Calculated properties

Crystal; Symmetry; System; Method; Remark; Mean electron mass [m_e]
Ca2PbO4 (calcium plumbate); I4/mmm; with the lattice vectors of Ca2ZrO4; PBEsol; -; 0.42
LiAgWO4; I-4; -; PBEsol; -; 0.69
BaSr2AlO4F; I4/mcm; -; PBEsol+D3(BJ); -; 0.37
Ga4B3N6P; R3m; -; PBEsol; doubtful; 0.57
C12H10Cl2CdN2O4; P-1; -; HSE06+D3(BJ); doubtful; 6.04
Hf2PtS2Se4; Cm; -1% axial strain in the [001] direction; HSE06+D3(BJ); -; 1.27
SnGeSc4Se8; R3m; -; r2SCAN; -; 0.91
BeHg3S4; P-43m; at p = 1 GPa; rSCAN; -; 0.12
LaLuO3; Pnma; -3.6% biaxial strain in the (100) plane; PBEsol; doubtful; 1.77
Mg2SnS4; I-42m; -; r2SCAN; -; 0.40
AgBSe2; I-42d; -; PBEsol; -; 0.37
C14H12N2Se4; P-1; at p = 2 GPa; rVV10; doubtful: the gap is so narrow that the bands may be inverted; 0.72
SrGa2PtO6; R-3; -; BEEF-vdW; doubtful; 2.18
C10F22; P-1; -; rVV10; -; 2.38
CN6O; Pnma; +2.25% biaxial strain in the (001) plane; rev-vdW-DF2; doubtful; 3.36
YTaO4 (yttrium tantalate); I41/a; at p = 20 GPa; r2SCAN; -; 1.86
Ba3SrNb2O9; P-3m1; +1.2% axial strain in the [11-20] direction; r2SCAN; doubtful: the result may have an error that comes from the set-up or the analysis; 0.91
Pb5SnS5Se; Pm; -; MS-PBEl; doubtful: the gap is so narrow that the bands may be inverted; 0.20
SrPbIn2Al2Te8; P422; -; PBEsol; doubtful; 0.24
Sr4Hf3O10; I4/mmm; -; mBJ; -; 0.59
Ti2Pt2InSb; I-42d; -1.2% (001) biaxial strain; PBEsol; doubtful; 0.64
Ca3SbBrCl2; P4/mmm; -; LDA; -; 0.40
C6N6Se3; P21/m; -; rVV10; doubtful; 1.37
CsSnSbBr6; P312; -; TM; -; 0.65
SiF4 (silicon tetrafluoride); C2/c; -; HSE06+D3; -; 0.64
MgSc2Se4 (magnesium scandium selenide); I-4; -; r2SCAN; -; 1.30
vacancy-ordered double perovskite Rb2SeBr6; -; +2.4% [111] uniaxial strain, lateral dimensions fixed; TASK; doubtful; 0.61
MgB4 (magnesium tetraboride); Pnma; (100) biaxial strain, ε_∥ = +2.4%, ε_⊥ = 0; r2SCAN; -; 0.44
Sr2Al2Te5; P-3m1; on the lattice of Ca2Al2Te5; optB88-vdW; -; 0.15
LiAgB2S4; I-4; -; r2SCAN; -; 0.44
LiNb13O33; C2/m; -; r2SCAN; -; 0.88
Mo3SSe5; Cm; -0.75% biaxial strain in the (001) plane; r2SCAN+D3(BJ); doubtful; 0.61